DFT results

- ordered Mg0.5Cd0.5S in Pna2_1, (1 0 0) slab, 7.1 Å film: DFT (LDA) IP 6.46 eV
- ordered Sb2S0.5Te2.5 in Cm, two-dimensional structure, 3 layers: HLE17 (remark: doubtful) IP 5.48 eV
- Rb2MgCl2Br2 in I4/mmm, (1 0 0) slab, 12.5 Å film: hybrid DFT (HSE06) IP 6.54 eV
- ordered CdS0.75Te0.25 in Cm, (0 1 0) slab, 4.2 Å film: DFT (r2SCAN) IP 6.19 eV